Crystal & Space group & Case & Theory & Remark & Vacuum work function [eV] \\
\hline
Cr2CoAl & F-43m & (110) surface, 8.1 Å film & GGA-PBEsol & doubtful & 4.8 \\